the gas-phase reaction In(NEtMe) → In(NHMe) + C2H4 was studied in CCSD(T)//PBE0-D3(BJ) (remark: not checked against measurements), where its reaction enthalpy at 298 K equals 81.1 kJ/mol.
the gas-phase reaction SiH3(NEt2) + NH3 → SiH3(NH2) + HNEt2 was studied in ωB97M(2)//PBE0-D3(BJ) (remark: not checked against measurements), where its reaction enthalpy at 298 K equals -2.7 kJ/mol.